formula; system; method; remark; result
free-standing (111) slab of polar orthorhombic (Pca21) Hf0.5Zr0.5O2 with 5 cation layers; polar axis along c, alternating Hf and Zr planes, clean surfaces; r2SCAN+rVV10; not checked against measurements; "mean bond length in cation layer 1 (counted from the polarization's positive face) 2.109 Å; mean bond length in cation layer 2 (counted from the polarization's positive face) 2.130 Å; mean bond length in cation layer 3 (counted from the polarization's positive face) 2.131 Å; mean bond length in cation layer 4 (counted from the polarization's positive face) 2.132 Å; mean bond length in cation layer 5 (counted from the polarization's positive face) 2.115 Å"
a free-standing (110) film of 8 cation layers cut from cubic (Fm-3m) HfO2; bare; r2SCAN+rVV10; "not checked against measurements; the film left that phase as it relaxed, and what it became depends on the search"; "mean bond length in cation layer 1 (counted from the surface, mean of both faces) 2.096 Å; mean bond length in cation layer 2 (counted from the surface, mean of both faces) 2.124 Å; mean bond length in cation layer 3 (counted from the surface, mean of both faces) 2.104 Å; mean bond length in cation layer 4 (counted from the surface, mean of both faces) 2.126 Å"